First-principles data

Calculations on an Au atom occupying a Ga lattice site in GaN (charge 0, spin 1, about Cs symmetry, nucleus: Ga with 4 N at 1.94 to 1.95 Å, 3.23 Å from the atom with the most spin) with PBEsol on HSE06 geometries (remark: the ground state is unsure; the isotropic part lacks core polarization) yield an A<sub>iso</sub>(⁶⁹Ga) of -17.6 MHz and a ⁶⁹Ga anisotropic hyperfine parameter b (A∥ = a + 2b) of 1.27 MHz.